We ran GGA-PBEsol on CsCl-type LuPd (remark: not checked against measurements) and found that its combined area of the spin-up and spin-down Fermi surfaces is 36.8 Å⁻², its average carrier speed at the Fermi level is 8.27 ×10⁵ m/s and its density of states at the Fermi level is 0.542 states/(eV atom). When the removal of one chlorine atom from an isolated FeCl2(CO) molecule to leave FeCl(CO) is calculated with CCSD(T)//ωB97X-D3(BJ) (remark: not checked against measurements), the bond dissociation energy (BDE) at 0 K is 3.64 eV. When Si substituting for Ru at the metastable form of the coincidence interface of RuAl(110) with O-terminated α-quartz SiO2(0001) (substituting for Ru 2.6 Å from the interface plane, one solute atom per 1.26 nm², matched at 10:6 surface cells, rotated by 0°, SiO2 strained by 1.1% and -1%) is calculated with r²SCAN (remark: not checked against measurements; an idealized interface, with no sites tried inside the SiO2; the partner has distorted; the clean interface may be only metastable; may not be fully relaxed; the host has moments that may be an artifact; the interface was relaxed in a higher electronic state), the ΔE_seg from a substitutional site in bulk RuAl (negative = attractive) is -2.93 eV. When the gas-phase dissociation 1,3,5-C6H3F3⁻ → C6H3F2 (SMILES Fc1c[c]cc(F)c1) + F⁻ (parent molecule: 1,3,5-trifluorobenzene) is calculated with ωB97M-V//ωB97X-D3(BJ) (remark: not checked against measurements; the ion is at best metastable), the ΔE_diss(0 K) is 1.57 eV. We ran r2SCAN on r2SCAN+rVV10 geometries on the reaction Si-N + H2O → Si-OH + H-N of one molecule with one Si-N bond in vitreous Si4O5N2 (3-bond average, typical sites) (remark: barely checked against measurements; a learned potential made the glass; probably about 0.2 eV too low, to judge by coupled cluster on molecules; at some sites the attacked bond doesn't fully break; at some sites a higher saddle may lie on the way) and found that its saddle-point energy (isolated molecule + pristine glass taken as zero) is 1.57 eV. When Ru5Si3 in #55 (relaxed using the r2SCAN functional, c the shortest axis and b the longest) is calculated with r2SCAN+SOC, the areal ballistic conductance for transport normal to the (001) plane is 0.607 ×10¹⁵ S/m², the areal ballistic conductance for transport normal to the (100) plane is 0.345 ×10¹⁵ S/m², the areal ballistic conductance for transport normal to the (010) plane is 0.333 ×10¹⁵ S/m², the areal ballistic conductance for transport normal to the (110) plane is 0.339 ×10¹⁵ S/m², the areal ballistic conductance for transport normal to the (101) plane is 0.539 ×10¹⁵ S/m² and the areal ballistic conductance for transport normal to the (011) plane is 0.581 ×10¹⁵ S/m². When a K interstitial defect (K_i) in h-BN in #194 (atoms exchanged with reservoirs of the pure elements) is calculated with HSE (remark: a lower state may be missing; not checked against measurements), the defect formation energy at mid-gap is 2.49 eV, the most stable charge state with the Fermi level at midgap is 1 e, the defect formation energy ΔH_D,q (q = +1, E_F = E_V) is -0.27 eV and the defect formation energy ΔH_D,q (q = 0, E_F = E_V) is 4.81 eV. When Si-site Os (Os_Si) in α-quartz SiO2 (lowest-energy configuration for each charge state) is calculated with r²SCAN (remark: the supercell may bias an open shell's anisotropy; not checked against measurements), the dE_f/dε_∥ ((001) biaxial strain, tension positive, charge state +1, E_F = E_VBM) is 16 meV/%, the minimum ∂E_form/∂ε over orientations, uniaxial tension along [100] with lateral relaxation, charge state +1, Fermi level at E_v is -8 meV/% and the formation energy change per unit tensile strain under [100] uniaxial stress, highest value over orientations, q = +1, E_F at the valence band maximum is 14 meV/%. We ran r2SCAN+rVV10 on the band of the rock of CH3 bonded to N (the highest in wavenumber of 3 such; 3 modes per cell) at the reacting site after the step N-H* + Hf(NMe2)4 → N-Hf(NMe2)3* + HNMe2 on NH2/H-terminated AlN(10-10) (one NH2 on each surface Al, one H on each surface N) (cell area 0.9 nm²) (remark: not checked against measurements; noisy force constants; the product may have lower forms) and found that its out-of-plane IR intensity per cell is 13 km/mol. We ran r2SCAN+rVV10 on the ligand transfer F* + HCl → Cl* + HF, which hands Cl to a top Mg atom (originally bonded to 5 F) on (110) facet of MgF2 (1.58 nm² surface cell) (remark: not checked against measurements) and found that its ΔE_ads before reaction (negative if bound) is -0.90 eV. We ran DD-RSH-CAM on P on B's site in cubic BAs in F-43m and found that its 0–0 transition energy for hole capture starting from charge state +1 is 0.90 eV. When the [Pt(SO4)(H2O)3] species in an aqueous medium (square planar, singlet, ligand bound by 1 sulfuryl O; ligand, in any protonation state: sulfate) is calculated with ωB97M-V/SMD//B3LYP-D4 with no outer waters, the highest occupied orbital eigenvalue ε_H is -9.702 eV, the ε_LUMO (orbital may be diffuse) is 0.465 eV, the ΔE_solv (continuum model) is -308.9 kJ mol⁻¹ and the dipole moment μ is 25.55 D.